DFT results

NH2/NH-terminated amorphous Si3N4 (4.3 NH2/nm², 4.3 NH/nm²), reaction N-H* + Ru(tmm)(CO)3 → N-Ru(CO)3(tmm·H)* (Ru(tmm)(CO)3 = tricarbonyl(trimethylenemethane)ruthenium) at a full inhibitor layer of butyltrihydroxysilane (bound by Si(nBu)(OH)3 + NH2* → SiC4H11O3* + NH3; 3.4 per nm²), less one molecule per cell,, supercell area 1.16 nm², p_gas = 10 Pa; transition-state theory on optB88-vdW//r²SCAN+rVV10 (remark: not checked against measurements; its edge-sharing tetrahedra may be unusually reactive; one patch of a glass that a learned potential made; the reference layer relaxed to a lower form; the slab has a lower form; with estimated vibrations); log10 of the first-order rate constant for reaction of the adsorbed species, in s⁻¹, at 250 °C: -6.6
MoO(OH)Br2(ads) → MoOBr2(ads) + OH(ads) on Mo3Si(110) with Si termination; rev-vdW-DF2 (remark: this method puts whole depositions too far uphill); reaction energy for separately adsorbed reactants and products: -0.03 eV